amorphous hydrogenated silicon carbonitride (a-SiCN:H) containing 21 at.% hydrogen (Si46N32C26H28 model), one He atom; rev-vdW-DF2 on r2SCAN+rVV10 geometries (remark: not checked against measurements; the glass is a bond-switching model); median percolation barrier for permeation through 5 glass cells, each measured from the free gas 0.69 eV; median percolation barrier for diffusion through 5 glass cells, each measured from its deepest site 0.70 eV
RuAl [Pm-3m], phosphorus in an interstitial position (P_i), 1 bar P2 atmosphere, in the absence of compound formation; RPBE on rescaled r2SCAN geometries (remark: not checked against measurements); log10 of the phosphorus solubility (atoms per host atom) at 100 °C -32.7; log10 of the phosphorus solubility (atoms per host atom) at 400 °C -20.3; log10 of the phosphorus solubility (atoms per host atom) at 800 °C -14.6
bare (100) face of TiN, reaction Ru(chd)(CO)3 → Ru(chd)(CO)2* + CO* (Ru(chd)(CO)3 = tricarbonyl(1,3-cyclohexadiene)ruthenium) at a full inhibitor layer of acetic acid (bound by AcOH → C2H3O2* + ½ H2; 5.6 per nm²), in-plane cell area 1.78 nm²; optB88-vdW//r2SCAN+rVV10 (remark: not checked against measurements; from a constrained structure, not a true saddle); transition-state energy relative to the separated reactants 3.10 eV; ΔE‡ shift of the TS level by the inhibitor (inhibited − uninhibited, best site on each) 3.84 eV
amorphous Si3N4 with 4.3 NH2 and 4.3 NH per 100 Å² of surface, reaction Ru(tmm)(CO)3 → Ru(tmm)(CO)2* + CO (Ru(tmm)(CO)3 = tricarbonyl(trimethylenemethane)ruthenium) at a full inhibitor layer of HCOOH (bound by HCOOH + NH2* → CHO2* + NH3; 4.3 per nm²), less one molecule per cell,, in-plane cell area 1.16 nm²; ωB97M-V//r2SCAN+rVV10 (remark: not checked against measurements; its edge-sharing tetrahedra may be unusually reactive; one patch of a glass that a learned potential made; the separated products may be too high; the slab has a lower form); reaction energy from the separated reactants to the separated products 0.55 eV
Pca2₁ ZrO2, (111) thin film, +3% biaxial misfit strain, collective polarization reversal with O²⁻ moving across the cation layers, via space group Pbcm; LDA (remark: the same calculation in r2SCAN+rVV10 missed its lab check; real films switch at far lower fields); intrinsic Ec from the steepest slope of the path (forward) 15.9 MV/cm; intrinsic switching field from the maximum slope of the energy path, backward 16.0 MV/cm
Sc-doped tetragonal (P42/nmc) Hf0.5Zr0.5O2 with Sc on 6.25% of cation sites and compensating vacancies on 1.56% of O sites, 0% biaxial strain relative to the polar phase's (111) plane, lowest-energy orientation for this phase, one Hf15Zr15Sc2O63 SQS cell; r2SCAN (remark: not checked against measurements); calculated band gap (counting any defect levels) 4.56 eV
Rh [Fm-3m], adsorbed atomic O on the (111) surface, unreconstructed, with the B step (close-packed, with a triangular microfacet), on the vicinal (332) surface with terraces 12.3 Å wide, one O per 8.0 Å of step, with O in the terrace's middle, in an hcp hollow, bonded to 3 Rh of the terrace; r2SCAN+rVV10 on rescaled PBEsol geometries (remark: not checked against measurements; run without spin, though the metal is nearly magnetic); relative energy ΔE with respect to the most favorable terrace site 0.06 eV
5-cation-layer brookite TiO2(111) slab in vacuum, 9.2 x 5.4 x 5.1 Å reference cell for hkl, uncovered surfaces; one-shot HSE06 on r2SCAN+rVV10 orbitals and geometries (remark: this method missed its lab check; the k-mesh can miss a band edge); E_vac − E_VBM(bulk) averaged over both surfaces 8.31 eV
Ru [P63/mmc], stretched along [0001] with all other stress components relaxed to a constant 8 GPa hydrostatic pressure, stress and strain in excess of their hydrostatic values; r2SCAN (remark: past the first instability in r2SCAN); enthalpy per atom at 25% tensile strain relative to zero strain 878.0 meV atom⁻¹
baddeleyite-type HfO2, iron in an interstitial position (Fe_i), charge +3, spin 3/2, about Ci symmetry, nucleus: O with 4 Hf at 2.16 to 2.28 Å, 2.58 Å from the atom with the most spin, mean of 2 alike; HSE06; a_iso(¹⁷O) -5.06 MHz; anisotropic part b of the ¹⁷O hyperfine interaction (A∥ = a_iso + 2b) -2.06 MHz; quadrupolar coupling constant χ of oxygen-17 1.39 MHz; electric field gradient asymmetry parameter 0.78; integrated spin magnetization in the atom's Voronoi volume 0.027 electrons; PAW-sphere s spin population of the atom 0.002 electrons
non-crystalline InGaZnO4, O atom (bonded to 1 In and 2 Ga; 2.73 Å from the defect) at interstitial H (charge -1; as H on metal; nearest metals Ga at 1.6 Å, Zn at 1.8 Å, Zn at 2.9 Å, Zn at 3.2 Å and Zn at 3.3 Å); LAK on r2SCAN geometries (remark: such values missed their lab check; a learned potential made the glass; the structure isn't a minimum in HSE06; usually not the lowest form at this charge); ¹⁷O quadrupolar coupling constant C_Q 4.68 MHz
bare (001) surface of the monoclinic polymorph of WO3, ordered monolayer of the sulfonic acid C10H5F17O3S (R-SO3H → RSO3* + H*, R = 1H,1H,2H,2H-perfluorodecyl, H* on a surface anion); rev-vdW-DF2 (remark: this kind of calculation missed its lab check; at one density or more, protons moved, so the layer isn't quite the equation's product); preferred areal density based on per-molecule energy (1.84 versus 3.69) 3.69 molecules/nm²